Calculated properties

The model's 74 O atoms bonded to two Si in the amorphous SiO2 in a stack of TiN(001)/a-SiO2/TiN(001) stack with 1.7 extra O atoms per nm² was studied in PBEsol on r2SCAN geometries (remark: atoms' shifts narrowly missed their lab check; one small model of the interface; the shift's zero is unsure by a few tenths of an eV), where its mean O 1s binding energy shift in the initial-state approximation, relative to the average binding energy in amorphous SiO2 at 3–5.5 Å from the metal equals 0.01 eV, its minimum initial-state O 1s core-level shift relative to the mean line in amorphous SiO2 3 to 5.5 Å from the metal equals -0.50 eV and its maximum initial-state O 1s core-level shift relative to the mean line in amorphous SiO2 3 to 5.5 Å from the metal equals 0.38 eV. The 18 non-hydroxyl O atoms (those within 4 Å of the defect) at an O vacancy holding two H (charge +2; as one H on metal and a hydroxyl; the missing O was bonded to 3 In and 1 Ga; nearest metals Ga at 1.8 Å, In at 2.3 Å, In at 2.5 Å, In at 2.5 Å and Ga at 3.6 Å) in amorphous In-Ga-Zn oxide (In:Ga:Zn = 2:1:2) was studied in DFT (r2SCAN) (remark: not checked against measurements; a learned potential made the glass; without the cell's charged background, about 0.2 eV higher per unit of positive charge), where its mean initial-state ΔEB(O 1s) relative to the same atoms with no defect equals 0.21 eV.